Within r²SCAN, the recoil ejection of Si(OH)2 from the surface of trigonal α-quartz SiO2 (0001), bare and siloxane-reconstructed, then loaded with HF at 4.9 per square nanometre (1.44 nm² cell, 0 K, initial velocity along the outward normal given to the whole Si(OH)2 unit, which is anchored by 2 Si-O bonds and whose Si sits 1.32 Å below the top atom) is found to have a mean length of its Si-O bonds to the surface (before the kick) of 1.62 Å, a mean Si-O bond length within the group (before the kick) of 1.62 Å, a mean O-H bond length within the group (before the kick) of 0.97 Å, a total Bader charge of the group (before the kick) of 1.65 e, a Bader charge of the kicked Si (before the kick) of 3.22 e and a mean Bader charge of the O bonded to it (before the kick) of -1.62 e.